## F atoms adsorbed on the η2-phase CuAl (001) surface, Al/Cu-terminated, in the b < c < a cell setting, slab cell with a surface area of 1.23 nm²
rev-vdW-DF2 results
remark: not checked against measurements; the surface itself rearranges
mean reaction energy per adsorbate for forming the adlayer from F2(g), at 6.5 nm⁻²: -4.41 eV

## NH2 on Ti5Si3(0001) with mixed Si/Ti termination, slab cell with a surface area of 1.44 nm²
RPBE//rev-vdW-DF2 results
remark: not checked against measurements; the surface itself rearranges; the program warned about an electronic state
integral formation energy per adsorbate at 12.5 nm⁻², NH3(g)/H2(g) references: 0.20 eV

## adlayer of NiCp on Ni/Si-terminated NiSi(010) (axes b < a < c), slab cell with a surface area of 1.73 nm²
rev-vdW-DF2 results
remark: not checked against measurements; the surface itself rearranges; a forced packing, past saturation
average formation energy per adsorbate at a coverage of 4.0 nm⁻², relative to bulk Ni and gas-phase CH4 and H2: 4.97 eV

## NH2 adlayer on the Al-terminated Ni2Al3 (10-11) facet, slab cell with a surface area of 1.21 nm²
RPBE//rev-vdW-DF2 results
remark: not checked against measurements
integral formation energy per adsorbate at 0.8 nm⁻², NH3(g)/H2(g) references: -1.30 eV
integral formation energy per adsorbate at 4.1 nm⁻², NH3(g)/H2(g) references: -0.96 eV
integral formation energy per adsorbate at 5.8 nm⁻², NH3(g)/H2(g) references: -0.77 eV
integral formation energy per adsorbate at 8.3 nm⁻², NH3(g)/H2(g) references: -0.63 eV
integral formation energy per adsorbate at 9.9 nm⁻², NH3(g)/H2(g) references: -0.52 eV

## CH3C adlayer on the Al-terminated NiAl (100) facet, slab cell with a surface area of 1.0 nm²
r2SCAN+rVV10//rev-vdW-DF2 results
remark: not checked against measurements; the surface itself rearranges
integral formation energy per adsorbate at 9.0 nm⁻², CH4(g)/H2(g) references: 2.44 eV

## adlayer of Al(CH3) on the Al-terminated (110) facet of ZrAl3 in the D0₂₃ structure, slab cell with a surface area of 1.47 nm²
rev-vdW-DF2 results
remark: not checked against measurements
average formation energy per adsorbate at a coverage of 0.7 nm⁻², relative to bulk Al and gas-phase CH4 and H2: 0.15 eV
average formation energy per adsorbate at a coverage of 4.1 nm⁻², relative to bulk Al and gas-phase CH4 and H2: 0.10 eV
average formation energy per adsorbate at a coverage of 5.4 nm⁻², relative to bulk Al and gas-phase CH4 and H2: 0.09 eV
average formation energy per adsorbate at a coverage of 8.2 nm⁻², relative to bulk Al and gas-phase CH4 and H2: 0.20 eV
average formation energy per adsorbate at a coverage of 9.5 nm⁻², relative to bulk Al and gas-phase CH4 and H2: 0.33 eV
average formation energy per adsorbate at a coverage of 10.2 nm⁻², relative to bulk Al and gas-phase CH4 and H2: 0.41 eV

## an adlayer of acac on Al/Cu-terminated θ-CuAl2(101), 1.88 nm² cell, acac: acetylacetonate
r2SCAN+rVV10//rev-vdW-DF2 results
remark: not checked against measurements
adlayer formation energy per adsorbate at 0.5 nm⁻², from CH4(g), H2O(g) and H2(g): 3.88 eV
adlayer formation energy per adsorbate at 1.1 nm⁻², from CH4(g), H2O(g) and H2(g): 3.92 eV
adlayer formation energy per adsorbate at 1.6 nm⁻², from CH4(g), H2O(g) and H2(g): 3.97 eV
adlayer formation energy per adsorbate at 2.1 nm⁻², from CH4(g), H2O(g) and H2(g): 4.03 eV
adlayer formation energy per adsorbate at 3.2 nm⁻², from CH4(g), H2O(g) and H2(g): 4.19 eV

## BH on Ir(100), slab cell with a surface area of 1.19 nm²
r2SCAN+rVV10//rev-vdW-DF2 results
integral formation energy per adsorbate at 0.8 nm⁻², BH3(g)/H2(g) references: -2.86 eV
integral formation energy per adsorbate at 2.5 nm⁻², BH3(g)/H2(g) references: -2.87 eV
integral formation energy per adsorbate at 5.0 nm⁻², BH3(g)/H2(g) references: -2.87 eV
integral formation energy per adsorbate at 7.6 nm⁻², BH3(g)/H2(g) references: -2.79 eV
integral formation energy per adsorbate at 10.1 nm⁻², BH3(g)/H2(g) references: -2.62 eV
integral formation energy per adsorbate at 13.4 nm⁻², BH3(g)/H2(g) references: -2.45 eV

## an adlayer of atomic C on Rh(100), 1.16 nm² cell
r2SCAN+rVV10//rev-vdW-DF2 results
remark: the surface itself rearranges; the thin slab's top layer has slid
integral formation energy per adsorbate at 13.8 nm⁻², CH4(g)/H2(g) references: 1.48 eV
integral formation energy per adsorbate at 17.2 nm⁻², CH4(g)/H2(g) references: 1.65 eV